DFT results

With v2-sregTM, we obtain for a 2D slab of monoclinic NbAsSe5 (space group #11) (1 layer) a density of states within about 0.2 eV of the Fermi level of 0.378 states/eV per atom.
Calculations on the tetragonal Ni4MgAs2(001) surface (space group #136) (3.7 Å film) with DFT (PBEsol) yield a density of states within about 0.2 eV of the Fermi level of 1.029 states/eV per atom.